DFT results

crystal	symmetry	theory	remark	net spin moment [Bohr magnetons per atom]	experimental value
Co10Be11Al5	P4/mmm	r2SCAN	-	0.00	-
SnWSe5	P3, no. 143	r2SCAN+rVV10	-	0.00	-
CaMo	P4/nmm, no. 129	r2SCAN	-	0.00	-
VCrCo2Si2	P21/m, no. 11	PBEsol	-	0.00	-
Ag2PdAl	F-43m	r2SCAN	-	0.00	-
LaYNi2Te5	P21/m, no. 11	r2SCAN+rVV10	-	0.00	-
Hf6AlP2	I4/mmm, no. 139	r2SCAN+rVV10	-	0.00	-
Bi2OS2	P4/nmm	vdW-DF3-opt2	-	0.00	-
Nd2Zr3N3	P4/n, no. 85	r2SCAN	4f moments left out	0.00	-
Zr5O3	P-62m	r2SCAN	-	0.00	-
iron ditelluride	C2/m, no. 12	r2SCAN+rVV10	the magnetic order is undecided	0.24	-
FeV2O4	Fd-3m, no. 227	HSE06+D3	-	0.00	saturation moment per atom 0.151 μB (spinel, 4 K)